{"compound": "NbTi2Si2C5", "space_group": "P3m1, trigonal", "system": "neutral C antisite on the Si site (C_Si) (site 1 of 2), 30-atom cell", "method": "hybrid DFT (HSE06)", "electronic density of states near the Fermi level (within about 0.4 eV) [states/eV per atom]": 0.222}